Calculated properties

* bare Ru(0001) surface, reaction Ti(NMe2)4 → C8H23N4Ti* + H* (by C-H scission; Ti(NMe2)4 = tetrakis(dimethylamido)titanium) at a full inhibitor layer of acetic acid (bound by AcOH → C2H3O2* + ½ H2; 7.6 per nm²), less one molecule per cell,, 1.57 nm² cell: r2SCAN+rVV10 qB(reacting Ru, TS) from Bader charge analysis 0.07 e, qB(reacting C, TS) from Bader charge analysis 0.55 e, qB(reacting H, TS) from Bader charge analysis -0.19 e